{"compound": "thermal ALD Ru on Ru(10-15) (precursor Ru(C6H6)(CHD), reactant HCOOH)", "system": "doses: 10 Pa for 2 s then 100 Pa for 10 s, with 5 s purges, chd: 1,3-cyclohexadiene", "method": "a mean-field microkinetic model on rev-vdW-DF2 (worse than guessing on published processes)", "remark": "this model missed its lab check; every site acts as a step edge in the model; the precursor already loosens a ligand as it lands; the model has no sink for the precursor's carbon, so any that stays limits growth; self-limited growth", "net Ru growth per cycle (300 °C) [atoms/nm²]": 11}